Calculated properties

TiNiAl2 (space group No. 31)
functional: PBEsol
lattice constant a: 4.156 Å
lattice constant b: 5.039 Å
lattice constant c: 5.330 Å
density: 4.776 g/cm³
mean distance to the nearest neighbour: 2.589 Å